Calculations on In3Ga2P5 (C2) with PET-OMat-S+D3(BJ) (machine-learned potential) yield a bulk elastic modulus of 71 GPa.

Calculations on Cl substituting for O in ScCuOS (R-3m) (1 in 8) with r²SCAN yield a total magnetic moment per cell of 1 μB and a maximum local spin moment of 0.134 μB.

With PET-MAD-S 1.6 (machine-learned potential), we obtain for Nb substituting for Ta in HfZrTa2Ge2 (I4mm) (1 in 10) a substitutional energy of -0.20 eV.

Calculations on U2Pt2Sn (P4/mbm, no. 127) with HSEsol yield a density of states N(E) averaged over approximately E_F ± 0.4 eV of 0.461 states/eV per atom, a spin polarisation near the Fermi level of 8.46 % and a maximum local spin moment of 1.951 μB.

With SevenNet-l3i5 (machine-learned potential), we obtain for Ti4Ru5Ge (P4/mmm, no. 123) a formation energy from the elements of -0.73 eV/atom.

Calculations on La_{Ti} in delta′-dititanium nitride (substituted fraction x = 1/20) with vdW-DF-cx yield a density of states N(E) averaged over approximately E_F ± 0.4 eV of 0.591 states/eV per atom.

With optB88-vdW, we obtain for La2SeSTe4 (Pm, no. 6) a density of states N(E) averaged over approximately E_F ± 0.4 eV of 0.200 states/eV per atom.

With DFT-LDA, we obtain for neutral V_{Ti} in Ti2RuAl3 (P63/mmc, no. 194) (pure-element reservoirs, 36-atom supercell) (remark: doubtful: it includes the strain energy of another functional's geometry) a defect formation enthalpy ΔH_f of 2.61 eV.

Calculations on P substituting for S in AgCuS (Cmcm) (1 in 8) with GGA-PBEsol yield a substitutional energy of 0.53 eV.

Calculations on the gallium(II) sulfide(001) surface (Pnnm, no. 58) (10.9 Å thick film) with r²SCAN yield a specific surface energy of 0.65 J/m^2.

With TASK, we obtain for Mg2AgAlSe4 (I-42m, no. 121) an electron effective mass m* of 0.24 m_0.

With vdW-DF-cx, we obtain for KTlTe2 (I4/mcm, no. 140) a modulus of rigidity (Hill average) of 13.79 GPa, a VRH-averaged elastic modulus E of 34.05 GPa, a second-order elastic constant C11 of 34.50 GPa, a second-order elastic constant C12 of 15.55 GPa, a second-order elastic constant C13 of 11.78 GPa and a second-order elastic constant C33 of 46.00 GPa.

With HSE, we obtain for Sr2Ga6Al7Si (P1, no. 1) (distant pair) (remark: doubtful: it includes the strain energy of another functional's geometry) an E(pair) − E(isolated defects) of -0.005 eV.

Calculations on Pt substituting for Ni in Ni2As (Fm-3m) (1 in 16) with GGA-PBEsol yield a density of states N(E) averaged over approximately E_F ± 0.4 eV of 0.792 states/eV per atom.

With r²SCAN, we obtain for the MoPd3(100) surface (I4/mmm, no. 139) (7.7 Å thick film) an average distance from each atom to its closest neighbor of 2.621 Å, a film thickness measured between the outermost atomic centers of 5.843 Å and a separation of the closest pair of atoms of 2.582 Å.

With GGA-PBEsol, we obtain for Pb_{Ag} in AgHg2AlTe4 (I-42m, no. 121) (substituted fraction x = 1/4) (remark: doubtful) a substitutional energy of 0.54 eV.

Calculations on Pd5BiSe (P4/mmm, no. 123) with r²SCAN yield a density of states N(E) averaged over approximately E_F ± 0.4 eV of 0.606 states/eV per atom.

Calculations on Si_{Al} in ZrIn2Al (I4/mmm, no. 139) (substituted fraction x = 1/9) with r²SCAN yield a density of states N(E) averaged over approximately E_F ± 0.4 eV of 0.279 states/eV per atom.

With r²SCAN, we obtain for Ru substituting for Fe in TiFePt2 (P4/mmm) (1 in 8) (remark: doubtful) a substitutional energy of -0.24 eV.

Calculations on a neutral Cu interstitial in Ba2TaAs3 (Cmcm) (24-atom cell, from the pure elements) with GGA-PBEsol yield a defect formation enthalpy ΔH_f of 1.10 eV.

Calculations on Ag_{Ir} in Zr3IrRhAuZn3 (P3, no. 143) (substituted fraction x = 1/6) with r²SCAN yield a density of states N(E) averaged over approximately E_F ± 0.4 eV of 0.590 states/eV per atom.

Calculations on the L12 CrPt3(311) surface (Pm-3m, no. 221) (7.0 Å thick film) with GGA-PBEsol yield an average distance from each atom to its closest neighbor of 2.582 Å, a film thickness measured between the outermost atomic centers of 5.639 Å and a separation of the closest pair of atoms of 2.492 Å.

With GGA-PBEsol, we obtain for alpha-quartz silica a formation energy from the elements of -2.88 eV/atom. Experiment gives it a formation enthalpy of -911 kJ/mol, or -3.15 eV/atom (α-quartz, 298 K).

Calculations on the (100) surface of RhNiP (P4/nmm) (5.2 Å film) with DFT-LDA yield an ionization energy of 5.28 eV.